Q: What does r²SCAN+U give for MnCa2SbO6 (space group C2/m)?
A: The density is 4.94 g/cm³ and the energy above competing phases is 19 meV/atom.

Q: What does r²SCAN+rVV10 give for the (112) surface of Li4CdIn3 (space group P-4m2)?
A: The surface energy is 0.8 J/m².

Q: What does DFT-r2SCAN give for an AlTbSi2(0001) slab (space group P-3m1)?
A: The work function is 4.3 eV.

Q: What does G0W0@r²SCAN (with r²SCAN's spin-orbit coupling added) give for PtBa4O6 (space group R-3c)?
A: The computed least direct gap by G0W0 with spin-orbit coupling is 3.84 eV and the computed excess of the least direct gap over the band gap by G0W0 with spin-orbit coupling is 0.11 eV.

Q: What does DFT-r2SCAN give for Cd2SeS (space group R3m)?
A: The energy of formation is -0.8 eV per atom.

Task: estimate the Boltzmann equation in PBEsol result for Tl2SiSe3 (space group P-1) (temperature: 300).
Answer: mean width of the phonons, as a share of their frequency, at 300 K by the Boltzmann equation in PBEsol 14.06 %

Task: estimate the derived from AMSET without the carriers' screening of phonons (r²SCAN's bands fitted to HSE06's, with spin-orbit coupling), and from the phonons' Boltzmann equation (r²SCAN+rVV10) result for PtK2O2 (space group Immm).
Answer: peak figure of merit with holes at 600 K for the lattice scaled from 300 K 0.0303

Q: What does DFT-r2SCAN give for a GaInO3 II(21-30) slab?
A: The surface energy is 1.4 J/m².

Task: estimate the DFT-r2SCAN result for Ir3Ba2O8 (space group R-3m).
Answer: energy of formation -1.5 eV per atom

Task: estimate the r²SCAN+U result for a MoBa3O6(11-3) slab (space group P21/c).
Answer: ionization potential 5.2 eV

Task: estimate the strained cells' levels (r²SCAN, without spin-orbit coupling) result for ZnBe3Te4 (space group P-43m).
Answer: electrons' deformation potential 0.6 eV

Task: estimate the DFT-PBEsol result for CrYB4 (space group Pbam) (temperature: 300).
Answer: share of the heat-carrying phonons' scattering that is by four-phonon collisions at 300 K by the Boltzmann equation in PBEsol 1.1 % and free path beyond which half of the heat is carried at 300 K by the Boltzmann equation in PBEsol 293.4 nm

Q: What does DFT-r2SCAN give for ZnSe?
A: The density is 5.27 g/cm³, the energy above competing phases is -527 meV/atom and the cohesive energy is 2.85 eV/atom.
Experimentally, ZnSe (F-43m) has a density of 5.265 g/cm³ (CVD) and a cohesive energy of 124.5 kcal/mol, or 2.699 eV per atom.

Q: What does DFT-r2SCAN give for AgCaPO4 (space group Cmcm)?
A: The density is 4.49 g/cm³, the energy above competing phases is 21 meV/atom and the cohesive energy is 5.21 eV/atom.

Task: estimate the DFT-r2SCAN result for the (001) surface of MgZr8 (space group I4/mmm).
Answer: work function 3.5 eV

Q: What does Boltzmann equation in r²SCAN, with Te's mass set to 32.1 give for Cu2Al2Te3S (space group C2) (temperature: 300, mass of: Te, mass: 32.1)?
A: The mean lattice thermal conductivity at 300 K by the Boltzmann equation in r2SCAN, with one element's mass changed is 5.92 W/(m K), the lattice thermal conductivity in its best direction at 300 K by the Boltzmann equation in r2SCAN, with one element's mass changed is 6.50 W/(m K), the lattice thermal conductivity in its worst direction at 300 K by the Boltzmann equation in r2SCAN, with one element's mass changed is 5.30 W/(m K), the ratio of the best direction's lattice thermal conductivity to the worst's at 300 K by the Boltzmann equation in r2SCAN, with one element's mass changed is 1.23, the mean lattice thermal conductivity with one isotope of each element at 300 K by the Boltzmann equation in r2SCAN, with one element's mass changed is 5.95 W/(m K) and the mean width of the phonons, as a share of their frequency, at 300 K by the Boltzmann equation in r2SCAN, with one element's mass changed is 2.69 %.

Task: estimate the DD-RSH-CAM with spin-orbit coupling result for defect chalcopyrite Ga2ZnSe4.
Answer: computed band gap 2.8 eV
When it is measured, the band gap is 2.2 eV (defect chalcopyrite, 298 K, approximate).

Q: What does r²SCAN+U give for V4Ga2O11 (space group P-1)?
A: The bulk modulus is 209 GPa.

Q: What does DFT-r2SCAN give for BeCa2N2 (space group C2/m)?
A: The density is 2.69 g/cm³, the energy above competing phases is 39 meV/atom and the cohesive energy is 4.61 eV/atom.

Q: What does DFT-HSE06 give for V2Zn2O7 (space group P21/c)?
A: The computed band gap is 4.4 eV.

Task: estimate the DFT-r2SCAN result for TiSc2N3 (space group Immm).
Answer: bulk modulus 239 GPa

Task: estimate the strained cells' stresses (r²SCAN) result for Zn3HgSe4 (space group Pmn21).
Answer: longitudinal modulus, as AMSET was given it 93 GPa

Q: What does DFT-r2SCAN give for Pt5MgP (space group P4/mmm)?
A: The depth of absorption at 30.4 nm by TDDFT is 11.1 nm, the depth of absorption at 58.4 nm by TDDFT is 6.1 nm, the reflectance at 30.4 nm by TDDFT is 2.15 % and the reflectance at 58.4 nm by TDDFT is 17.3 %.

Task: estimate the Boltzmann equation in r²SCAN+rVV10 result for Al5Sb3Te3 (space group Pmm2).
Answer: share of the lattice thermal conductivity that is tunnelling between modes in r2SCAN with dispersion forces at 300 K 0.77 %, ratio of the best direction's lattice thermal conductivity to the worst's at 300 K by the Boltzmann equation in r2SCAN 2.39, lattice thermal conductivity in its worst direction at 300 K by the Boltzmann equation in r2SCAN 5.26 W/(m K), mean width of the phonons, as a share of their frequency, in r2SCAN with dispersion forces at 300 K 0.5 % and mean lattice thermal conductivity at 300 K by the Boltzmann equation in r2SCAN 8.17 W/(m K)